Computed values

Within HSEsol, hexagonal KCrO₂ (space group P6₃/mmc, hexagonal) (remark: not the ground state) is found to have a largest spin moment on one atom of 2.662 μB.
Within PBE0, Se-site Sb (Sb(Se)) in tetragonal Y₂CdSe₄ (space group I4₁/amd, tetragonal) (1 in 16) is found to have a largest spin moment on one atom of 0.454 μB.
Within r2SCAN, the (001) surface of monoclinic Zr₂VN₂ (space group C2/m, monoclinic) (11.0 Å film) (remark: doubtful: differences from other cells or methods may come from unequal k-meshes, smearings or other settings) is found to have a largest spin moment on one atom of 1.730 μB.
Within r2SCAN+rVV10, the (11-20) surface of KIrF6 (space group R-3m) (11.4 Å film) is found to have a largest spin moment on one atom of 1.054 μB.
monoclinic Cu₂CoCrO₄ (space group C2/m, monoclinic) was studied in optB88-vdW, where its largest spin moment on one atom equals 2.607 μB.
Within OFR2, Zn-site Pt (Pt(Zn)) in chalcopyrite ZnSiP₂ (25% Pt) is found to have a largest spin moment on one atom of 0.000 μB.
Within PBEsol+SOC, orthorhombic CdVO₃ (space group Pnma, orthorhombic) is found to have a largest spin moment on one atom of 0.953 μB and a largest orbital moment on one atom, in size of 0.026 μB.
trigonal RbCrS₂O₈ (space group P3̄, trigonal) was studied in PBEsol+U, where its largest spin moment on one atom equals 2.893 μB.
Within r2SCAN, monoclinic Na₃HoCl₆ (space group P2₁/c, monoclinic) is found to have a largest spin moment on one atom of 3.874 μB.
Within r2SCAN+SOC, tetragonal PrSF (space group P4/nmm, tetragonal) is found to have a largest spin moment on one atom of 1.856 μB and a largest orbital moment on one atom, in size of 0.429 μB.
Within r2SCAN, trigonal BaIrPtO₆ (space group P312, trigonal) is found to have a largest spin moment on one atom of 1.154 μB.
Within HISS, trigonal W₅Cr₃N₈ (space group P3m1, trigonal) is found to have a largest spin moment on one atom of 2.145 μB.
The neutral Ga vacancy (V(Ga)) (site 4 of 6) in trigonal Ga₃NPAs (space group P3m1, trigonal) (36-atom cell) was studied in optPBE-vdW, where its largest spin moment on one atom equals 0.541 μB.
Within HISS, tetragonal Rb₂NaMnF₆ (space group I4/mmm, tetragonal) is found to have a largest spin moment on one atom of 3.487 μB.
tetragonal CdFe₂O₄ (space group I4₁/amd, tetragonal) was studied in PBEsol+SOC, where its largest spin moment on one atom equals 3.740 μB and its largest orbital moment on one atom, in size equals 0.033 μB.
Within r2SCAN, double perovskite La₂NiRuO₆ is found to have a largest spin moment on one atom of 1.659 μB.